HfLiRhSi (F4̄3m)
functional: PBEsol
lowest optical phonon at the zone centre (negative if imaginary): 196.7 cm⁻¹
mean electronic relative permittivity: 16.47
mean lattice thermal conductivity at 300 K: 17.30 W/(m K)
mean lattice thermal conductivity at 300 K with a single isotope of each element: 17.50 W/(m K)
long-wavelength refractive index (mean over directions): 4.058
birefringence (extraordinary less ordinary index): 0.000

MgTaN2 (R-3m)
functional: r2SCAN
volume: 10.4 Å³ per atom

Ga2Al3P5 (I-4m2)
functional: PET-OMat-S+D3(BJ) (machine-learned potential)
lowest optical phonon at the zone centre (negative if imaginary): 87.27 cm⁻¹

BiCsS₂ (R3̄m)
functional: PBEsol
remark: without LO-TO splitting
top optical phonon: 248 cm⁻¹